Computed values

## ZnCd<sub>5</sub>S<sub>2</sub>Te<sub>4</sub> in P3m1
SCAN+rVV10 results
remark: doubtful: it includes the strain energy of another functional's geometry
E<sub>form</sub>: -0.52 eV per atom

## ordered Ba<sub>0.5</sub>Sr<sub>0.5</sub>Se<sub>0.25</sub>S<sub>0.25</sub>Te<sub>0.5</sub> in Pmm2, superlattice with a 1 + 1 repeat
MS1 results
remark: doubtful: it includes the strain energy of another functional's geometry
E<sub>form</sub>: -2.04 eV per atom